Computed values

SrZnC₂O₆ [#148], +0.75% equibiaxial strain in (101̄0); GGA-PBEsol (remark: without LO-TO splitting); highest zone-center phonon frequency 1402 cm⁻¹
Ga₃AlPAs₃ [#38], (001) biaxial strain, ε∥ = +1.5%, ε⊥ = 0; r2SCAN meta-GGA (remark: without LO-TO splitting); highest zone-center phonon frequency 367 cm⁻¹
Zn6S5Te [Cm], -1% uniaxial strain along [010]; PET-OMat-S (machine-learned potential) (remark: without LO-TO splitting); highest zone-center phonon frequency 320 cm⁻¹
Cs₂PdF₃Cl [#38]; GGA-PBEsol (remark: without LO-TO splitting); highest zone-center phonon frequency 504 cm⁻¹
VMo₅ [#65]; HSE03 (remark: without LO-TO splitting); highest zone-center phonon frequency 305 cm⁻¹
CuPtSn₈ [#21]; SevenNet-l3i5 (machine-learned potential) (remark: without LO-TO splitting); highest zone-center phonon frequency 135 cm⁻¹
AuPbAs [P3m1]; HSE12s (remark: without LO-TO splitting); highest zone-center phonon frequency 168 cm⁻¹
indium(III) telluride [#11], lattice parameters set to Sc₂Te₃ values; GGA-PBEsol (remark: without LO-TO splitting); highest zone-center phonon frequency 167 cm⁻¹
Ba₃La [#187]; HISS (remark: without LO-TO splitting); highest zone-center phonon frequency 87 cm⁻¹
fct iron platinum, +3% strain along the [100] axis, no transverse cell relaxation; PET-OMat-S (machine-learned potential) (remark: without LO-TO splitting); highest zone-center phonon frequency 205 cm⁻¹
In2SbBi [I-42d]; PET-OMAD-S (machine-learned potential) (remark: without LO-TO splitting); highest zone-center phonon frequency 171 cm⁻¹
Ba2IrZnN [P4/mmm]; N12 (remark: without LO-TO splitting); highest zone-center phonon frequency 855 cm⁻¹
WZrS₂Se₂ [#156], +0.8% equibiaxial strain in (0001); GFN1-xTB (tight binding) (remark: doubtful: it relaxed to a cell whose proportions differ from the given one's by over 8%; without LO-TO splitting); highest zone-center phonon frequency 369 cm⁻¹
CaIn2PbBr6 [R3], +3% uniaxial strain along [0001], other dimensions held; GGA-PBEsol (remark: without LO-TO splitting); highest zone-center phonon frequency 171 cm⁻¹
CsRbOsO2F4 [Cm], -3% biaxial strain in the (001) plane; r2SCAN meta-GGA (remark: without LO-TO splitting); highest zone-center phonon frequency 954 cm⁻¹
KBaBO3 [C2/m]; r2SCAN meta-GGA (remark: without LO-TO splitting); highest zone-center phonon frequency 1245 cm⁻¹